Within HISS+SOC, a LuInO<sub>3</sub>(001) slab (Pnma, No. 62) (10.8 Å film) (remark: doubtful: it includes the strain energy of another functional's geometry) is found to have an E<sub>surf</sub> of 1.58 J/m^2.

a Cs<sub>2</sub>Rh<sub>2</sub>NiS<sub>4</sub>(110) slab (Fmmm, No. 69) (5.1 Å film) was studied in hybrid DFT (HSE06) (remark: doubtful: it includes the strain energy of another functional's geometry), where its E<sub>surf</sub> equals 0.69 J/m^2.

Within OFR2, a HfZrZn<sub>4</sub>(100) slab (Immm, No. 71) (8.5 Å film) (remark: doubtful: it includes the strain energy of another functional's geometry) is found to have an E<sub>surf</sub> of 1.87 J/m^2.

Within DFT-PBEsol, a SrNiTeO<sub>6</sub>(11-20) slab (P312, No. 149) (5.0 Å film) is found to have an E<sub>surf</sub> of 1.16 J/m^2.

Within PET-OMat-S (machine-learned potential), the (10-10) surface of YTaN2 (R-3m) (4.6 Å film) is found to have an E<sub>surf</sub> of 1.89 J/m^2.

a Rh<sub>2</sub>AgZn<sub>3</sub>(010) slab (Cmmm, No. 65) (6.3 Å film) was studied in rev-vdW-DF2 (remark: doubtful: it includes the strain energy of another functional's geometry), where its E<sub>surf</sub> equals 1.74 J/m^2.

The (010) facet of AlNbO<sub>4</sub> (aluminium niobate) (P2<sub>1</sub>2<sub>1</sub>2, No. 18) (7.4 Å film) was studied in DFT-PBEsol, where its E<sub>surf</sub> equals 1.35 J/m^2.

Within PET-MAD-S 1.6 (machine-learned potential), a Na<sub>2</sub>ZnPH(100) slab (P2<sub>1</sub>/m, No. 11) (12.0 Å film) is found to have an E<sub>surf</sub> of 0.30 J/m^2.

a Mg<sub>2</sub>Cd<sub>2</sub>ZnS<sub>5</sub>(100) slab (Imm2, No. 44) (8.0 Å film) was studied in r²SCAN+D3(BJ)-ATM, where its E<sub>surf</sub> equals 0.65 J/m^2.

a Sc<sub>4</sub>Zr<sub>5</sub>(110) slab (I4/mmm, No. 139) (13.5 Å film) was studied in PET-OMAD-S (machine-learned potential), where its E<sub>surf</sub> equals 1.09 J/m^2.

a RuFeAl<sub>2</sub>(110) slab (Fm-3m, No. 225) (6.2 Å film) was studied in PET-OMat-S (machine-learned potential), where its E<sub>surf</sub> equals 1.92 J/m^2.

a Cd<sub>6</sub>S<sub>5</sub>Te(100) slab (C2, No. 5) (6.3 Å film) was studied in DFT (r2SCAN), where its E<sub>surf</sub> equals 0.47 J/m^2.

Within AM05, the (010) surface of Tl3SeF (P21/m) (8.5 Å film) (remark: doubtful: it includes the strain energy of another functional's geometry) is found to have an E<sub>surf</sub> of 0.11 J/m^2.

Within hybrid DFT (HSE06), a TiMoAl<sub>2</sub>(100) slab (Imm2, No. 44) (12.2 Å film) (remark: doubtful: it includes the strain energy of another functional's geometry) is found to have an E<sub>surf</sub> of 2.22 J/m^2.

Within DFT (LDA), the (001) surface of Zr4Al (I4/m) (8.5 Å film) (remark: doubtful: it includes the strain energy of another functional's geometry) is found to have an E<sub>surf</sub> of 1.78 J/m^2.

a Zr<sub>3</sub>GeO(110) slab (Cmcm, No. 63) (10.1 Å film) was studied in DFT (r2SCAN), where its E<sub>surf</sub> equals 1.90 J/m^2.